DFT results

formula & symmetry & system & method & remark & Nb-N bond length (most elongated bond) under a biaxial strain of 0% [Å] & Nb-N bond length (most elongated bond) under a biaxial strain of 0.8% [Å] & Nb-N bond length (most elongated bond) under a biaxial strain of 2% [Å] & Nb-N bond length (most elongated bond) under a biaxial strain of 4% [Å] & Nb-N bond length (most elongated bond) under a biaxial strain of 6% [Å] & Nb-N bond length (most elongated bond) under a biaxial strain of 8% [Å] \\
\hline
NbN & Fm$\bar{3}$m, cubic & biaxial tension, ε$_{xx}$ = ε$_{yy}$, σ$_{zz}$ = 0, z ⊥ (111) & r2SCAN & in r2SCAN the structure is unstable, or nearly so, even before it's strained & 2.206 & 2.210 & 2.217 & 2.234 & 2.251 & 2.269 \\